1. MnZr$_{2}$Ta (Immm): PBEsol lowest q = 0 optical phonon frequency ν$_{opt}$ (minus sign if imaginary) 93.05 cm^-1